Compound, Symmetry, Case, Functional, Remark, "Slope of the formation energy with tensile biaxial strain in the (001) plane (charge -3, Fermi level at the valence band top) [meV/%]", "Slope of the formation energy with tensile strain under uniaxial stress along [100] (charge -3, Fermi level at the valence band top) [meV/%]"
InGaZnO₄, P2/m, "N–vacancy complex (N(O)–V(Ga)), with its cations ordered, in its lowest form at each charge", DD-r2SCAN, the pair may not be bound; the supercell may bias an open shell's anisotropy; not checked against measurements, -290, -40